Compound; Symmetry; Theory; Calculated band gap by G0W0, before the exciton [eV]
CaThNb2O8; C2; G₀W₀@r2SCAN, before the exciton; 5.76
silicon dioxide; I-42d; G₀W₀@r2SCAN, before the exciton; 9.82
ordered In0.5Al0.5N; Pna2_1; G₀W₀@r2SCAN, before the exciton; 3.11